{"compound": "ordered Mg0.5Zn0.5O", "space_group": "P3m1", "method": "SevenNet-0 (machine-learned potential)", "mean atomic volume [Å3/atom]": 12.3}